Computed values

Task: estimate the HSE06 result for BaZrN2 in P4/nmm.
Answer: volume 18.1 Å³/atom

Task: estimate the r²SCANh result for NiGa16Sn7O40 in Pmm2, No. 25.
Answer: volume 11.5 Å³/atom